Computed values

compound	space group	method	remark	result
Cd₃ZnSTeSe₂	Amm2	BEEF-vdW	-	G_VRH 14.02 GPa; VRH Young's modulus 37.74 GPa; ω_max(Γ) of the simulation cell 225.6 cm-1; mixing enthalpy with respect to Amm2 Cd₃ZnSTe₃ and Amm2 Cd₃ZnSSe₃ 23.08 meV/atom; Voigt-Reuss-Hill Poisson ratio ν_VRH 0.346; longitudinal wave speed c_L in a polycrystal 3.422 km/s
PtPdGe2	Pmn21	PET-OMAD-S (machine-learned potential)	-	G_VRH 53.16 GPa; VRH Young's modulus 142.3 GPa; ω_max(Γ) of the simulation cell 244.2 cm-1; Voigt-Reuss-Hill Poisson ratio ν_VRH 0.339; longitudinal wave speed c_L in a polycrystal 4.332 km/s; aggregate shear-wave velocity V_S 2.141 km/s
NaLiTeF₆	P312	WC	doubtful: the cell is unstable against strain in DFT	G_VRH 14.82 GPa; VRH Young's modulus 39.00 GPa; C11 69.27 GPa; C12 31.90 GPa; C13 22.40 GPa; C33 41.25 GPa
Ti₃Ir₂NiIn₂Al	Amm2	PET-OMat-S (machine-learned potential)	-	G_VRH 65.73 GPa; VRH Young's modulus 170.9 GPa; Voigt-Reuss-Hill Poisson ratio ν_VRH 0.300; longitudinal wave speed c_L in a polycrystal 4.901 km/s; aggregate shear-wave velocity V_S 2.620 km/s; Debye temperature derived from elastic moduli 344.0 K
BaLaPd₂P₂	P3̄m1	MACE-MPA-0 (machine-learned potential)	-	G_VRH 29.45 GPa; VRH Young's modulus 78.48 GPa; C11 132.2 GPa; C12 71.46 GPa; C13 52.03 GPa; C33 100.7 GPa
Ca₃PBrCl₂	P4/mmm	PET-OMAD-S (machine-learned potential)	-	G_VRH 29.16 GPa; VRH Young's modulus 71.61 GPa; ω_max(Γ) of the simulation cell 282.0 cm-1; mixing enthalpy with respect to Pm3̄m Ca₃PBr₃ and Pm3̄m Ca₃PCl₃ 4.313 meV/atom; Voigt-Reuss-Hill Poisson ratio ν_VRH 0.228; longitudinal wave speed c_L in a polycrystal 5.500 km/s
Ta₄PtNi	P4/mcc	PET-OMat-S (machine-learned potential)	-	G_VRH 86.76 GPa; VRH Young's modulus 229.9 GPa; C11 327.4 GPa; C12 183.4 GPa; C13 131.2 GPa; C33 425.8 GPa
Be₆NiO₈	Fm3̄m	PBEsol+U	-	G_VRH 140.9 GPa; VRH Young's modulus 348.6 GPa; C11 315.9 GPa; C12 173.6 GPa; C44 222.0 GPa; Voigt-Reuss-Hill Poisson ratio ν_VRH 0.237